Calculated properties

When a Si_Sb center in BaKSb (space group F-43m, #216) (on 1 of 8 sublattice sites) is calculated with PBEsol+SOC, the total magnetization of the cell is 0.983 μ_B, the largest local spin magnetic moment μ_spin is 0.163 μ_B and the highest atom-resolved orbital moment m_L in absolute value is 0.032 μ_B.
When TiCu3Te3Se (space group R3m) is calculated with DFT (r2SCAN), the density of states within about 0.4 eV of the Fermi energy is 0.631 states/eV per atom.
When a (0 1 0) slab of K2O5S2 (space group P2_1/m, #11) (6.1 Å thick layer) is calculated with vdW-DF2, the calculated band gap is 3.31 eV.
When CaPd3Sb4Sr2 (space group C222, #21) is calculated with DFT (r2SCAN), the a-axis lattice constant is 6.564 angstrom, the lattice parameter b is 6.568 angstrom and the lattice parameter c is 11.89 angstrom.
When Sc substituting for Ti in TiV5 (space group C2/m) (1 in 4) is calculated with optB88-vdW, the density of states within about 0.4 eV of the Fermi energy is 1.574 states/eV per atom.
We ran rev-vdW-DF2 on 9R-BaO3Ru and found that its density of states within about 0.4 eV of the Fermi energy is 0.596 states/eV per atom.
When a (0 1 0) slab of AlB2Ga2P5 (space group Cm, #8) (7.1 Å thick layer) is calculated with hybrid DFT (HSE06), the avg. NN distance r_NN is 2.064 angstrom, the extent of the slab's atomic coordinates along the surface normal is 6.016 angstrom and the minimum interatomic distance is 1.918 angstrom.
When the (110) surface of Zr2TaFe (space group P4mm) (8.8 Å film) is calculated with DFT (LDA) (remark: doubtful: it includes the strain energy of another functional's geometry), the surface energy γ is 2.18 J/m^2.
We ran DFT-PBEsol on a Li_i^{0} center in AlN7Sc4Y2 (space group R-3m, #166) (42 atoms/cell) and found that its calculated energy gap between occupied and unoccupied states is 0.000 eV.
When Au substituting for Pd (next to 4 Ag, 2 Nb and 6 Pd) in NbPd5Ag2 (space group I4/mmm) (1 in 20) is calculated with DFT (r2SCAN), the a-axis lattice constant is 3.995 angstrom, the lattice parameter c is 15.82 angstrom, the ⟨d_NN⟩ (dopant site, 12-fold coordination) is 2.837 angstrom and the change in average atomic volume is 0.576 %.
When an As_Zn center in O4WZn (space group P2/c, #13) (on 1 of 4 sublattice sites) is calculated with r²SCAN+D3(BJ)-ATM, the ΔE_sub is 3.31 eV.
We ran DFT (r2SCAN) on an I_Se center (site 3 of 4) in MgS4Se4Zn7 (space group P3m1, #156) (dopant: I, 25%) and found that its a-axis lattice constant is 3.942 angstrom, its lattice parameter c is 27.09 angstrom, its ⟨d_NN⟩ (dopant site, 4-fold coordination) is 2.900 angstrom and its change in average atomic volume is 5.758 %.